Computed values

crystal	space group	system	theory	remark	result
Ca2MoO4	I4/mmm	-	r2SCAN	-	density of states within about 0.2 eV of the Fermi level 0.339 states/eV per atom
TcPt3O6	Cmmm	-1.5% biaxial strain in the (010) plane	HSE06	-	density of states within about 0.2 eV of the Fermi level 0.180 states/eV per atom; energy relative to the unstrained cell 7.249 meV/atom; mean in-plane stress, positive in tension -6.940 GPa
Fe$_{3}$GaCd$_{2}$	P4/mmm	cell parameters taken from Fe$_{3}$GaAl$_{2}$	PBEsol	doubtful	density of states within about 0.2 eV of the Fermi level 0.926 states/eV per atom; spin polarisation near the Fermi level -65.42 %; magnetocrystalline anisotropy (positive for an easy axis) 0.063 meV/atom; magnetocrystalline anisotropy per volume (positive for an easy axis) 0.868 MJ/m³
Si5C3	P-4m2	at 6 GPa	LDA	doubtful	density of states within about 0.2 eV of the Fermi level 0.227 states/eV per atom
MgScPdNi	F-43m	-	r2SCAN	-	density of states within about 0.2 eV of the Fermi level 0.621 states/eV per atom; mean Fermi velocity 5.658 10⁵ m/s; shear modulus (Hill average) 34.66 GPa; Young's modulus (Hill average) 94.07 GPa; elastic constant C11 136.1 GPa; elastic constant C12 96.51 GPa
MnFe$_{2}$Pt$_{2}$Pd$_{5}$	P4mm	cell parameters taken from MnFe$_{2}$Pt$_{2}$Ni$_{5}$	PBEsol	-	density of states within about 0.2 eV of the Fermi level 0.954 states/eV per atom; spin polarisation near the Fermi level 5.13 %; largest spin moment on one atom 2.639 μB
Ta3W4	I4/mmm	-	mBEEF	-	density of states within about 0.2 eV of the Fermi level 0.574 states/eV per atom
Pd$_{4}$CuIn	F-43m	cell parameters taken from Ni$_{4}$CuIn	PBEsol+SOC	-	density of states within about 0.2 eV of the Fermi level 0.402 states/eV per atom
hexagonal close-packed Ta	-	-	optB88-vdW	-	density of states within about 0.2 eV of the Fermi level 1.335 states/eV per atom
Sc$_{2}$PtCu$_{2}$	I4/mmm	-0.8% uniaxial deformation along [110]	HSE06	-	density of states within about 0.2 eV of the Fermi level 0.344 states/eV per atom
Y$_{2}$NiZn	P2$_{1}$/m	-	HSE06	-	density of states within about 0.2 eV of the Fermi level 0.658 states/eV per atom
Mo4IrRhCu2	P4/mmm	-4.5% biaxial strain in the (001) plane, other dimensions held	LDA	-	density of states within about 0.2 eV of the Fermi level 0.958 states/eV per atom